First-principles data

amorphous-phase InGaZnO4, Zn atom (bonded to 5 O at 2.00 to 2.29 Å), defect-free, melt-quenched sample 6 | r2SCAN with semicore states (remark: such values missed their lab check; a learned potential made the glass) | quadrupole coupling C_Q of ⁶⁷Zn 10.6 MHz